Computed values

We ran PBEsol+DMFT on W2CoAg4Cu (space group P4/mmm) and found that its maximum PM-phase persistent d-shell moment is 0.455 μB, its max. d-shell μ_inst is 1.577 μB and its quasi-particle mass in units of the bare band mass is 1.159.
When Fe2TeSeS2 (space group Pm) is calculated with PBEsol+DMFT, the maximum PM-phase persistent d-shell moment is 0.189 μB, the max. d-shell μ_inst is 1.619 μB and the quasi-particle mass in units of the bare band mass is 1.239.
We ran PBEsol+DMFT on TbRu4Au (space group F-43m) and found that its maximum PM-phase persistent d-shell moment is 0.352 μB, its max. d-shell μ_inst is 1.610 μB and its quasi-particle mass in units of the bare band mass is 1.378.
We ran PBEsol+DMFT on Nb3Ir3Ge2Si (space group P-62m) and found that its maximum PM-phase persistent d-shell moment is 0.187 μB, its max. d-shell μ_inst is 1.747 μB and its quasi-particle mass in units of the bare band mass is 1.094.
We ran PBEsol+DMFT on CoMgGe (space group P4/nmm) and found that its maximum PM-phase persistent d-shell moment is 0.153 μB, its max. d-shell μ_inst is 1.368 μB and its quasi-particle mass in units of the bare band mass is 1.283.
When VTe (space group Cmcm) is calculated with PBEsol+DMFT, the maximum PM-phase persistent d-shell moment is 2.653 μB and the max. d-shell μ_inst is 2.936 μB.
We ran PBEsol+DMFT on RuRhCo (space group Pmm2) and found that its maximum PM-phase persistent d-shell moment is 0.883 μB, its max. d-shell μ_inst is 1.716 μB and its quasi-particle mass in units of the bare band mass is 1.795.
When CaFeN3 (space group Cmcm) is calculated with PBEsol+DMFT, the maximum PM-phase persistent d-shell moment is 0.318 μB, the max. d-shell μ_inst is 1.807 μB and the quasi-particle mass in units of the bare band mass is 1.264.